Computed values

When an In atom (bonded to 5 O; to 6 O without the defect; 2.31 Å from the defect) at an O vacancy (charge 0; the missing O was bonded to 3 In; nearest metals In at 1.9 Å, In at 2.0 Å, In at 2.3 Å, In at 3.5 Å and In at 3.8 Å) in amorphous oxide with a metal composition of In:Ga:Zn = 10:1:1 is calculated with DFT (r2SCAN) (remark: such values missed their lab check, which had only other elements; a learned potential made the glass; it may ionize in a larger cell), the C_Q(¹¹⁵In) is 167 MHz and the EFG tensor asymmetry is 0.86.